DFT results

1. clean Si(001)-(2×1) under −3.0% biaxial strain, neutral In atom on Si's site, 2.22 nm² slab cell: RPBE//r²SCAN+rVV10 (remark: r2SCAN+rVV10 missed its lab check; may include the trapping of the dopant's carrier) layer-9-to-top-layer segregation energy, negative values favour segregation -1.27 eV, segregation energy from layer 9 to layer 2, negative if favorable -0.76 eV, layer-9-to-layer-3 segregation energy, inter-row position, negative values favour segregation -0.59 eV, E$_{seg}$(9→3), site below a dimer row, negative = favourable -0.71 eV, energy of the atom in the fourth layer between the dimer rows relative to the ninth layer -0.38 eV, ΔE$_{seg}$ (L9 → L6), <0 favourable -0.08 eV
2. clean Si(001)-2×1, strained by +1.5% in its plane, neutral Al atom on Si's site, 2.44 nm² cell: r²SCAN+rVV10 (remark: this method missed its lab check; a bare dimer is flat rather than buckled in some state; may include the trapping of the dopant's carrier; on this stretched face a flat dimer may be lower) layer-9-to-top-layer segregation energy, negative values favour segregation -1.33 eV, segregation energy from layer 9 to layer 2, negative if favorable -0.77 eV, layer-9-to-layer-3 segregation energy, inter-row position, negative values favour segregation -0.54 eV, E$_{seg}$(9→3), site below a dimer row, negative = favourable -0.87 eV, energy of the atom in the fourth layer between the dimer rows relative to the ninth layer -0.38 eV, ΔE$_{seg}$ (L9 → L6), <0 favourable -0.14 eV
3. (001)-oriented silicon strained +1.5% in plane, with its 2×1 surface capped by hydrogen, neutral Sb atom on Si's site, periodic cell with a 2.44 nm² cross section: rev-vdW-DF2//r²SCAN+rVV10 (remark: r2SCAN+rVV10 missed its lab check; a state is metallic, and so sensitive to the k-mesh) segregation energy from the ninth atomic layer to the top atomic layer (negative if favourable) 0.26 eV, E$_{seg}$ from layer 9 to layer 2, negative if favourable -0.11 eV, E(layer 3, between dimer rows) − E(layer 9), negative if favorable -0.11 eV, E$_{seg}$ (9th → 3rd atomic layer, beneath a dimer row), negative when favorable 0.05 eV, fourth-layer between-row segregation energy relative to the ninth layer, negative if favourable -0.09 eV, E$_{seg}$ from layer 9 to layer 4 under a dimer row, negative if favourable 0.09 eV